Au3AgSn2 [Cmcm, orthorhombic] was studied in PET-MAD-S 1.6 (machine-learned potential), where its atomic volume equals 22.0 Å³ per atom.